With DFT-PBEsol, we obtain for Si2GeC (space group P-4m2) an average DOS within approximately ±0.4 eV of the Fermi level of 0.196 states/eV per atom. Calculations on BiSn2MgAs (space group Cmc21) with TASK yield an average DOS within approximately ±0.4 eV of the Fermi level of 0.268 states/eV per atom. Calculations on Pt6SiGe3 (space group C2/m) with HISS yield an average DOS within approximately ±0.4 eV of the Fermi level of 0.268 states/eV per atom and an energy relative to the composition-weighted average of Pt3Ge2 and Pt3Si2 in their Cmcm forms of 5.322 meV atom⁻¹. With hybrid DFT (HSE06), we obtain for In2NiAg3 (space group Pm) (remark: doubtful: it relaxed to a cell whose proportions differ from the given one's by over 8%) an average DOS within approximately ±0.4 eV of the Fermi level of 0.286 states/eV per atom. With optB86b-vdW, we obtain for Y6P3TeS2 (space group C2/m) an average DOS within approximately ±0.4 eV of the Fermi level of 0.344 states/eV per atom. With hybrid DFT (HSE06), we obtain for Zn6Pd3Ti2Zr (space group Imm2) an average DOS within approximately ±0.4 eV of the Fermi level of 0.374 states/eV per atom and an energy relative to the composition-weighted average of TiPdZn2 and ZrPdZn2 in their F-43m forms of 1.968 meV atom⁻¹. With vdW-DF2, we obtain for PbSnCu4Te6 (space group Cm) an average DOS within approximately ±0.4 eV of the Fermi level of 0.574 states/eV per atom. Calculations on MnPt (space group P4/mmm) with LDA (VWN) (remark: doubtful: the run may have ended in a false, metastable or unconverged electronic or spin state) yield an average DOS within approximately ±0.4 eV of the Fermi level of 0.630 states/eV per atom and a maximum local spin moment of 3.561 μ_B. In experiments on it, the ordered moment is 4.3 μB (for Mn, neutron diffraction). Calculations on La6As2SbP3 (space group C2/m) with hybrid DFT (HSE06) yield an average DOS within approximately ±0.4 eV of the Fermi level of 0.078 states/eV per atom. Calculations on Pd6InCd2MgSi2 (space group R3m) with DFT (r2SCAN) yield an average DOS within approximately ±0.4 eV of the Fermi level of 0.342 states/eV per atom and a highest Γ-point phonon frequency of the simulation cell of 413.0 1/cm. Calculations on PbSnGe3Si3 (space group Pm) with optB88-vdW yield an average DOS within approximately ±0.4 eV of the Fermi level of 0.109 states/eV per atom. Calculations on Ca2SrBaN8 (space group P2) with HSE03 yield an average DOS within approximately ±0.4 eV of the Fermi level of 0.391 states/eV per atom and a highest Γ-point phonon frequency of the simulation cell of 1669 1/cm. With r2SCAN+D3(BJ)+SOC, we obtain for La3ZnIn2 (space group P4/mmm) an average DOS within approximately ±0.4 eV of the Fermi level of 0.752 states/eV per atom. With vdW-DF2, we obtain for SrPdAs (space group Cmcm) (remark: doubtful) an average DOS within approximately ±0.4 eV of the Fermi level of 0.727 states/eV per atom. With BEEF-vdW, we obtain for Zn4Hf4BiSb3 (space group I4mm) an average DOS within approximately ±0.4 eV of the Fermi level of 0.398 states/eV per atom. Calculations on In2AlGaN3As (space group Pm) with hybrid DFT (HSE06) yield an average DOS within approximately ±0.4 eV of the Fermi level of 0.074 states/eV per atom and an energy relative to the composition-weighted average of In2Al2N3As and In2Ga2N3As in their Pm forms of -4.233 meV atom⁻¹.